[HSE06+SOC] In0.125Ga0.875N/GaN on Al0.125Ga0.875N(0001): E_c(GaN) - E_c(In0.125Ga0.875N) = 0.353 eV, theoretical E_g(In0.125Ga0.875N) = 2.730 eV, theoretical E_g(GaN) = 3.241 eV
[r²SCAN+rVV10] tetragonal YSi2 (103) on orthorhombic AlGaN2 (100) [wurtzite (11-20)] (remark: this method failed a lab check: work of separation): work of separation = 1.71 J m⁻²
[r²SCAN+rVV10 with HSE06 band edges] monoclinic MoO2 (10-1) on a cubic RbAu (110) substrate (remark: this method failed a lab check: a barrier's change between two metals on one substrate): electron Schottky barrier = 0.14 eV, hole Schottky barrier = 0.04 eV
[r²SCAN+rVV10 with HSE06 band edges] Heusler Co2MnSn (110) on a cubic ZnAl2O4 (110) substrate (remark: this method failed a lab check: a barrier's change between two metals on one substrate): electron Schottky barrier = 2.57 eV, hole Schottky barrier = 3.47 eV
[r²SCAN+rVV10] P63mc BeO(10-10) on P42/mnm MnO2(101): work of separation = 2.03 J m⁻², shortest distance across the interface = 1.60 Å, dipole potential step across the interface = 0.02 eV
[r²SCAN+rVV10] cubic CsBr (110) on fluorite CaF2 (110): work of separation = 0.32 J m⁻², shortest distance across the interface = 2.92 Å, dipole potential step across the interface = -0.07 eV
[r²SCAN+rVV10 with HSE06 band edges] In (101) bonded to AlF3 (10−10): electron Schottky barrier = 1.70 eV
[r²SCAN+rVV10] hexagonal WN (0001) on tetragonal PdHg (110): work of separation = 3.40 J m⁻², shortest distance across the interface = 2.59 Å, junction contact potential = 0.73 eV